First-principles data

Formula & Case & Theory & Remark & Result \\
\hline
CH3O adsorbed on Ir(111) with a precoverage of 3.9 CO nm⁻² & slab cell with a surface area of 1.03 nm² & rev-vdW-DF2 & this method missed its lab check on clean surfaces & E_f [CH4(g)/H2O(g)/H2(g) reference] 1.26 eV; adsorption energy relative to that on the clean surface (positive = destabilized) 0.14 eV \\
O adatom on Si-terminated tetragonal WSi2(112) at an O precoverage of 9.6 nm⁻² & slab cell with a surface area of 1.24 nm² & r²SCAN+rVV10//rev-vdW-DF2 & the same calculation in rev-vdW-DF2 missed its lab check on clean surfaces; the surface itself rearranges; the layer rearranges into a lower form than its reference; the layer has a lower arrangement that the search missed; the search may have missed a lower arrangement of the layer; may include a further rebuilding of the surface & formation energy w.r.t. H2O(g) + H2(g) -1.68 eV \\